HISS gives an O vacancy in amorphous In-Ga oxide (In:Ga = 1:5) (180-atom sample no. 5, Fermi level at the conduction band minimum, against ½O2) (remark: a learned potential made the glass; not checked against measurements) a formation energy at the most stable site in charge state +2 of 3.79 eV.